Calculated properties

Q: What does DFT (r2SCAN) give for KMnF4 [#148]?
A: The formation energy is -2.97 eV per atom.